Task: estimate the DFT-r2SCAN result for Zn₂GaO₂N (space group No. 186).
Answer: ε_∞ (r2SCAN) 4.68

Task: estimate the DFT-r2SCAN result for Cd3(TeO3)2Cl2 (space group C2/m).
Answer: ε_∞ (r2SCAN) 3.75

Task: estimate the DFT-r2SCAN result for As₄Se₃S₃ (space group No. 11).
Answer: ε_∞ (r2SCAN) 11.90

Task: estimate the DFT-r2SCAN result for Zn₅SeS₄ (space group No. 119).
Answer: ε_∞ (r2SCAN) 5.61

Q: What does DFT-r2SCAN give for the calcium niobium oxide CaNb₂O₆ (space group No. 14)?
A: The ε_∞ (r2SCAN) is 4.91.

Q: What does DFT-r2SCAN give for ZnAl₂GeN₄ (space group No. 121)?
A: The ε_∞ (r2SCAN) is 4.86.

Task: estimate the DFT-r2SCAN result for the sodium niobium oxide NaNb₃O₈ (space group No. 14).
Answer: ε_∞ (r2SCAN) 4.93

Q: What does DFT-r2SCAN give for the zirconium tin sulfide ZrSnS₃ (space group No. 62)?
A: The ε_∞ (r2SCAN) is 9.46.

Task: estimate the DFT-r2SCAN result for the barium hafnium arsenide Ba₄HfAs₄ (space group No. 137).
Answer: ε_∞ (r2SCAN) 7.65

Q: What does DFT-r2SCAN give for Ag₂ZnGeTe₄ (space group No. 82)?
A: The ε_∞ (r2SCAN) is 11.82.

Q: What does DFT-r2SCAN give for PdSeS (space group P212121)?
A: The ε_∞ (r2SCAN) is 13.23.

Q: What does DFT-r2SCAN give for Sb₄Se₃S₃ (space group No. 11)?
A: The ε_∞ (r2SCAN) is 12.35.